According to DFT (r2SCAN), a Ga atom (with a share of the trapped electrons; neighbours O at 1.89, 1.89 and 1.99 Å; nearest metal Zn at 2.50 Å; 1.43 Å from the defect) at an O vacancy holding one H (charge -1; as H on metal; the missing O was bonded to 2 Ga and 1 Zn; nearest metals Zn at 1.4 Å, Ga at 1.4 Å, Ga at 2.0 Å, Zn at 3.4 Å and Zn at 3.7 Å) in melt-quenched amorphous InGaZnO₄ (quench rate 3 K/ps) (remark: a learned potential made the glass; it may ionize in a larger cell; metals trap two of the electrons, and in HSE06 such forms are almost never as stable as charge +1) has a defect-induced increase in the s-electron population of the atom's sphere of 0.10.